trigonal Pb2ClI3 (P3m1), neutral I monovacancy (V_I) (site 4 of 6), 36 atoms per supercell, pure elements as reference by PBE+D3(BJ) → energy of formation 2.72 eV